Task: estimate the HSE06+D3 result for Ag1 Sb1 Te2 (space group R-3m, no. 166).
Answer: net magnetic moment μ 0.00 Bohr magnetons per atom

Task: estimate the r2SCAN result for B1 Ca1 Na1 O3 (space group P63/m, no. 176).
Answer: electronic dielectric permittivity ε_el (r2SCAN meta-GGA) 2.65